Simulation summary

With PET-OMat-S (machine-learned potential), we obtain for Fe2Ga8AlIn (I4/m, tetragonal) a bulk modulus B_0 of 77 GPa.
With SevenNet-0 (machine-learned potential), we obtain for Zr3C2O (C2/m, monoclinic) a bulk modulus B_0 of 215 GPa.
Calculations on Ta3Ir (Pm-3n, cubic) with PET-OMat-S (machine-learned potential) yield a bulk modulus B_0 of 229 GPa.
With PBEsol, we obtain for Au3Ag8 (C2/m, monoclinic) a bulk modulus B_0 of 134 GPa.
With PET-OMAD-S (machine-learned potential), we obtain for Cs2VOF5 (I4mm, tetragonal) a bulk modulus B_0 of 16 GPa.
Calculations on TaIr8 (I4/mmm, tetragonal) with SevenNet-l3i5 (machine-learned potential) yield a bulk modulus B_0 of 332 GPa.
Calculations on Cr5Al (Cmmm, orthorhombic) with SevenNet-l3i5 (machine-learned potential) yield a bulk modulus B_0 of 191 GPa.
Calculations on Y2Pt6Si (R-3m, rhombohedral) with PET-OMAD-S (machine-learned potential) yield a bulk modulus B_0 of 179 GPa.
Calculations on Co3Pd2 (P3m1, trigonal) with EAM (force field) yield a bulk modulus B_0 of 179 GPa.
Calculations on CaMgP (I4/mmm) with LDA yield a bulk modulus B_0 of 64 GPa.
Calculations on Cs2Ti2Te3Se (P1, triclinic) with r2SCAN yield a bulk modulus B_0 of 13 GPa.
With PBEsol, we obtain for Pb6SnS7 (R-3, rhombohedral) a bulk modulus B_0 of 60 GPa.
Calculations on Au8CuIn2 (Immm) with PBEsol yield a bulk modulus B_0 of 137 GPa.
Calculations on SrYAu2Zn2 (C2/m, monoclinic) with PBEsol yield a bulk modulus B_0 of 65 GPa.
Calculations on Mg5In2Ga (I4/mmm) with PBEsol yield a bulk modulus B_0 of 44 GPa.
Calculations on HfZr3Ir4Sb4 (P-42m, tetragonal) with PBEsol yield a bulk modulus B_0 of 152 GPa.